Calculated properties

DFT-r2SCAN predicts that a Ga atom (with a share of the trapped electrons; neighbours O at 1.89, 1.95 and 2.02 Å; nearest metal Zn at 2.52 Å; 1.55 Å from the defect) at an O vacancy (charge 0; the missing O was bonded to 1 Ga and 3 Zn; nearest metals Zn at 1.5 Å, Ga at 1.5 Å, Zn at 2.0 Å, Zn at 2.3 Å and Zn at 3.4 Å) in amorphous oxide with a metal composition of In:Ga:Zn = 1:3:6 (remark: not checked against measurements; a learned potential made the glass; with the core hole its sign may differ) has an initial-state Ga 1s binding-energy shift (relative to its element's mean in the defect-free film) of 0.39 eV and an initial-state Ga 1s binding-energy shift (relative to the same atom without the defect) of 0.08 eV.
DFT-r2SCAN gives a Ga atom (bonded to 4 O; to 5 O without the defect; 3.59 Å from the defect) at interstitial H (charge -1; as H on metal; nearest metals In at 1.9 Å, In at 2.3 Å, Ga at 3.2 Å, In at 3.2 Å and In at 3.3 Å) in low-density a-InGaZnO₄ (ρ = 5.53 g/cm³) (remark: not checked against measurements; a learned potential made the glass; usually not the lowest form at this charge; without the cell's charged background, about 0.2 eV higher per unit of positive charge; with the core hole its sign may differ) an initial-state Ga 1s binding-energy shift (relative to its element's mean in the defect-free film) of -0.17 eV and an initial-state Ga 1s binding-energy shift (relative to the same atom without the defect) of -0.22 eV.
DFT-r2SCAN gives a Ga atom (bonded to 4 O; 3.19 Å from the defect) at an O vacancy (charge 0; the missing O was bonded to 1 In, 2 Ga and 1 Zn; nearest metals Ga at 1.6 Å, In at 1.6 Å, Zn at 1.9 Å, Ga at 3.2 Å and Ga at 3.2 Å) in amorphous oxide with a metal composition of In:Ga:Zn = 1:2:1 (remark: not checked against measurements; a learned potential made the glass; includes a lasting rearrangement of the glass; with the core hole its sign may differ) an initial-state Ga 1s binding-energy shift (relative to its element's mean in the defect-free film) of 0.03 eV and an initial-state Ga 1s binding-energy shift (relative to the same atom without the defect) of 0.23 eV.
DFT-r2SCAN gives a Ga atom (bonded to 4 O; 3.60 Å from the defect) at an O vacancy holding one H (charge +1; as H on metal; the missing O was bonded to 1 In and 2 Ga; nearest metals Ga at 1.7 Å, In at 2.0 Å, Ga at 2.8 Å, Ga at 2.9 Å and Ga at 3.3 Å) in amorphous oxide with a metal composition of In:Ga:Zn = 2:3:1 (remark: not checked against measurements; a learned potential made the glass; without the cell's charged background, about 0.2 eV higher per unit of positive charge; with the core hole its sign may differ) an initial-state Ga 1s binding-energy shift (relative to its element's mean in the defect-free film) of -0.07 eV and an initial-state Ga 1s binding-energy shift (relative to the same atom without the defect) of -0.08 eV.